{"compound": "Cu2CdSiS4", "space_group": "Pmn21", "system": "at 7.5 GPa", "method": "r2SCAN", "frequency of the lowest Γ-point optical mode (negative values denote imaginary frequencies) [cm^-1]": 41.77, "mean electronic dielectric constant ε_∞": 6.835, "static refractive index n(0) averaged over directions": 2.614}
{"compound": "Ti2Co3Cu intermetallic", "space_group": "R-3m, #166", "method": "PBEsol", "frequency of the lowest Γ-point optical mode (negative values denote imaginary frequencies) [cm^-1]": -84.24}
{"compound": "scandium selenide Sc2Se", "space_group": "P6_3mc, #186", "method": "MACE-MPA-0 (machine-learned potential)", "frequency of the lowest Γ-point optical mode (negative values denote imaginary frequencies) [cm^-1]": 59.27}
{"compound": "In2Ga3P3O3", "space_group": "Pmm2", "method": "MACE-MPA-0 (machine-learned potential)", "frequency of the lowest Γ-point optical mode (negative values denote imaginary frequencies) [cm^-1]": -68.85}
{"compound": "yttrium silver selenide YAgSe2", "space_group": "P-3m1, #164", "method": "PET-OMat-S+D3(BJ) (machine-learned potential)", "frequency of the lowest Γ-point optical mode (negative values denote imaginary frequencies) [cm^-1]": 53.52}
{"compound": "Au6Ag intermetallic", "space_group": "P4/mmm, #123", "method": "EAM (force field)", "frequency of the lowest Γ-point optical mode (negative values denote imaginary frequencies) [cm^-1]": 51.33}
{"compound": "Cs2 Pd2 Rb1 S4 Tl1", "space_group": "Cm, #8", "system": "+3.38% [001]/[010] shear strain", "method": "r2SCAN", "frequency of the lowest Γ-point optical mode (negative values denote imaginary frequencies) [cm^-1]": 34.14, "mean electronic dielectric constant ε_∞": 6.234, "static refractive index n(0) averaged over directions": 2.497}
{"compound": "YScIn2N4", "space_group": "P4/mmm", "method": "HSE06", "frequency of the lowest Γ-point optical mode (negative values denote imaginary frequencies) [cm^-1]": 51.24}